First-principles data

formula & space group & theory & zero-point renormalization of the band gap [meV] & band gap renormalization at 300 K relative to the static lattice [meV] & temperature coefficient of the band gap near 300 K [meV/K] \\
\hline
SrCa2I6 & P-31m & PBEsol's harmonic phonons, and in part a learned potential's expansion of a structure that it relaxed and DFT didn't & -145 & -324 & -0.826 \\
rock-salt KCl & Fm-3m & PBEsol's harmonic phonons, and in part a learned potential's expansion of a structure that it relaxed and DFT didn't & -349 & -758 & -1.905 \\
ordered Cd$_{0.5}$Zn$_{0.5}$S & P$\bar{4}$m2 & PBEsol's harmonic phonons, and in part a learned potential's expansion of a structure that it relaxed and DFT didn't & -85 & -160 & -0.376 \\